MnCo2Ru in P4/mmm by r²SCAN => L* 86, a* value -1, CIELAB b* (+ yellow, − blue) 0.00, colour coordinate C* (CIELAB) 1
Y6Au2Al in Immm by r²SCAN => volume 27 Å³/atom
Pd12PtSn3 in P4/mmm by r²SCAN => avg. Bader charge (Pd) -0.20 e, avg. Bader charge (Pt) -0.26 e, avg. Bader charge (Sn) 0.89 e
YNi4In in Cmmm by r²SCAN => electron occupation of the 5p subshell per indium atom 2.5, occupied In 5p band center relative to the Fermi level -3.42 eV
Zr2RuPt5 in Pbam by r²SCAN => mean Bader atomic volume of zirconium 11.5 Å³, mean Bader atomic volume of ruthenium 15.6 Å³, mean Bader atomic volume of platinum 17.9 Å³
Sc2Mo4Cu3C3 in C2/c by r²SCAN => avg. Bader charge (Sc) 1.63 e, avg. Bader charge (Mo) 0.84 e, avg. Bader charge (Cu) -0.62 e, avg. Bader charge (C) -1.59 e
HfTiNi4Al2 in P-6m2 by r²SCAN => electron occupation of the 5d subshell per hafnium atom 3.1, occupied Hf 5d band center relative to the Fermi level -2.52 eV, electron occupation of the 3d subshell per titanium atom 2.8, occupied Ti 3d band center relative to the Fermi level -1.96 eV, electron occupation of the 3d subshell per nickel atom 8.8, occupied Ni 3d band center relative to the Fermi level -2.16 eV
cesium hexabromouranate(V) (CsUBr6) in R-3m by r²SCAN+U => calculated E_gap 1.7 eV
La2PdPtSb2 in P3m1 by r²SCAN+rVV10 => small-sphere absorption in water over the 400–700 nm range 15 μm²/μm³, small-sphere absorption in water over the 700–1350 nm range 2.4 μm²/μm³
BaAgGa2 in R-3m by r²SCAN => position of the reflectivity dip 420 nm, reflectivity at the dip 40 %
Hf2Pt2GaBi in I-42d by r²SCAN shifted to the HSE06 gap => static refractive index n(0) 4.12, high-frequency dielectric constant ε∞ 17.0, real refractive index (589 nm) 5.26, Δn(λ → ∞) 0.008, double refraction for 589 nm light 0.063, direct absorption edge (α = 1 μm⁻¹) 1.51 eV
AgScTe2 in R-3m by HSE => calculated Eg^dir 1.71 eV, calculated electronic band gap Eg with SOC included 0.73 eV, calculated direct gap Eg,dir with spin-orbit coupling included 1.40 eV